Computed values

Compound & Space group & Functional & Density of electronic states g(E) within roughly 0.2 eV on either side of the Fermi level [states/eV per atom] \\
\hline
TaRuO4 & Cmmm & r2SCAN & 0.535 \\